Computed values

| Crystal | Case | Theory | Remark | Change in C 1s binding energy on introducing the defect (initial-state model, 3-atom average at 3.1 Å from the defect centre) [eV] | Defect-induced initial-state C 1s core-level shift for one atom 3.2 Å from the defect center [eV] | Defect-induced initial-state O 1s core-level shift for one atom 3.2 Å from the defect center [eV] | Defect-induced initial-state Si 2p core-level shift for one atom 3.2 Å from the defect center [eV] | Defect-induced initial-state Si 2p core-level shift for one atom 3.3 Å from the defect center [eV] |
|---|---|---|---|---|---|---|---|---|
| SiO2 on (11-20) 4H-SiC | C dangling bond (backed by three Si) (charge 0; spin moment 1 μB; 0.9 Å into the 4H-SiC from the interface; nearest its centre are C at 0.0 Å, Si at 1.9 Å and Si at 1.9 Å) in a stack | PBEsol on HSE06 geometries | atoms' shifts narrowly missed their lab check; one small model of the interface | 0.00 | -0.01 | -0.05 | -0.02 | -0.03 |